Simulation summary

| Compound | Space group | System | Method | Calculated electronic band gap [eV] | experiment |
|---|---|---|---|---|---|
| K3GeSe3 | C2/m | - | GLLB-SC | 3.3 | - |
| GaTe | Fmm2 | lattice fixed to that of AlTe | rev-vdW-DF2 | 0.2 | unstrained GaTe (monoclinic, C2/m): band gap 1.7 eV |